Calculated properties

## Ca2In2Se5 [P-3m1]
r2SCAN+rVV10 results
calculated Eg (direct): 0.552 eV

## Al2GaB2P5 [Cm], +1.5% uniaxial strain along [010]
hybrid DFT (HSE06) results
calculated Eg (direct): 1.340 eV
strain energy: 2.098 meV/atom
stress along the uniaxial loading direction (positive for tension): 2.686 GPa

## HgZn3S2Se2 [Pm], +2% uniaxial strain along [100]
AM05 results
calculated Eg (direct): 0.626 eV

## GaPOS3 [P1]
mTASK results
calculated Eg (direct): 4.458 eV

## PdSeO4 [C2/c]
optB86b-vdW results
calculated Eg (direct): 1.491 eV

## BaLaCuS3 [Cmcm]
DD-r2SCANH results
calculated Eg (direct): 2.917 eV

## MgCaO2 [Pmmn]
hybrid DFT (HSE06) results
calculated Eg (direct): 5.908 eV

## Si4C3Ge [I-42m], +1.6% uniaxial strain along [001], other dimensions held
DFT (r2SCAN) results
calculated Eg (direct): 0.447 eV

## Ba2ZrGeO6 [Fm-3m]
hybrid DFT (HSE06) results
calculated Eg (direct): 5.731 eV

## BaSrLuAsO6 [F-43m]
DFT (r2SCAN) results
calculated Eg (direct): 4.135 eV

## RuIn3 [P4_2/mnm], -1.2% biaxial strain in the (110) plane
hybrid DFT (HSE06) results
calculated Eg (direct): 1.006 eV

## La3Se2SF3 [R32]
DSH+SOC results
calculated Eg (direct): 2.635 eV

## Al2BP3 [P3m1], at 3 GPa
hybrid DFT (HSE06) results
calculated Eg (direct): 2.220 eV

## RhAsS [P2_13]
hybrid DFT (HSE06) results
calculated Eg (direct): 2.297 eV

## In3Al3Sb2As4 [P3m1]
hybrid DFT (HSE06) results
calculated Eg (direct): 0.823 eV
mh* (harmonic average over directions): 0.186 mₑ
G_VRH: 32.71 GPa
Hill-averaged Young's modulus: 82.96 GPa
second-order elastic constant C11: 108.8 GPa
second-order elastic constant C12: 37.71 GPa

## B7NAs6 [I-4m2]
hybrid DFT (HSE06) results
calculated Eg (direct): 0.937 eV
mh* (harmonic average over directions): 0.262 mₑ